Calculations on the reaction SiH3* + H* → SiH2* + H2(g) (elimination from an adsorbed fragment; the group's H leaves with the other site's H) at an atom of a step's edge and the lower terrace's nearest (Si-SiH3 and C-H) on otherwise hydrogen-covered (000-1) face of 4H-SiC with bilayer steps (2.62 nm² surface cell) with r²SCAN+rVV10 yield a zero-point correction to the activation barrier of -0.11 eV and a ZPE contribution to the reaction energy, taken to the separated products of -0.20 eV.

Calculations on the etch step *NbO + *Cl → NbOCl(g) (the Nb is an adatom, and takes Cl from the terrace) on (110) surface of niobium carrying 0.8 Cl per nm² on the terrace (1.23 nm² surface cell) with r²SCAN+rVV10 (remark: the saddle may be that of another motion) yield a zero-point correction to the activation barrier of -0.01 eV.